r2SCAN gives monoclinic MgV<sub>2</sub>S<sub>6</sub> [C2/m] (ε<sub>biax</sub> = +3% in the (001) plane) a minimum optical phonon frequency ω<sub>min</sub> at the Γ point (imaginary modes negative) of 78.62 cm⁻¹.
LDA gives tetragonal ordered Hg<sub>0.5</sub>Zn<sub>0.5</sub>Te [I-42d] a minimum optical phonon frequency ω<sub>min</sub> at the Γ point (imaginary modes negative) of 30.35 cm⁻¹.
PBEsol gives rhombohedral Hf<sub>2</sub>ZnN [R-3m] (ε<sub>biax</sub> = -1.2% in the (0001) plane) a minimum optical phonon frequency ω<sub>min</sub> at the Γ point (imaginary modes negative) of 115.1 cm⁻¹.
N12-SX predicts that tetragonal Sr<sub>2</sub>IrH<sub>5</sub> [I4mm] has a minimum optical phonon frequency ω<sub>min</sub> at the Γ point (imaginary modes negative) of 117.5 cm⁻¹.
PET-OMat-S (machine-learned potential) predicts that Li3UO4 [I4/mmm] (+3% uniaxial strain along [100], other dimensions held) has a minimum optical phonon frequency ω<sub>min</sub> at the Γ point (imaginary modes negative) of 103.8 cm⁻¹.
N12 gives orthorhombic NH<sub>4</sub>At [Imm2] (ε<sub>biax</sub> = -2% in the (001) plane) a minimum optical phonon frequency ω<sub>min</sub> at the Γ point (imaginary modes negative) of -79.30 cm⁻¹, an average ε<sub>∞</sub> of 3.013 and a directionally averaged long-wavelength refractive index of 1.736.
r2SCAN+D3(BJ) gives monoclinic LuSbI<sub>6</sub> [C2] a minimum optical phonon frequency ω<sub>min</sub> at the Γ point (imaginary modes negative) of 36.43 cm⁻¹.
MACE-MPA-0 (machine-learned potential) predicts that orthorhombic Zn<sub>2</sub>SiO<sub>4</sub> [Cmmm] has a minimum optical phonon frequency ω<sub>min</sub> at the Γ point (imaginary modes negative) of 85.65 cm⁻¹.